Calculated properties

rev-vdW-DF2 run on Ru(dmbd) adsorbed on Ru(10-11), dmbd: 2,3-dimethylbutadiene finished: shortest bond from adsorbate Ru to surface Ru = 2.38 Å, shortest bond from adsorbate C to surface Ru = 2.21 Å, longest C-C bond length within the adsorbate = 1.52 Å, Ru-C bond length within the adsorbate = 2.11 Å